Calculated properties

r2SCAN+rVV10 run on hydroxylated monoclinic ZrO2(-111), with 4.5 bridging OH per nm², surface O atom (bonded to 3 Zr, and to Mo of the adsorbate; 1.1 Å below the adsorbate-free surface's top heavy atom) beside the adsorbed product of the step O-H* + MoO2Cl2 → O-MoO2Cl* + HCl, coverage 0.75 per nm² (remark: the product may have lower forms) finished: O-Zr bond length (min) = 2.21 angstrom, max. O-Zr bond distance = 2.24 angstrom, O–Mo bond length to the adsorbate = 2.14 angstrom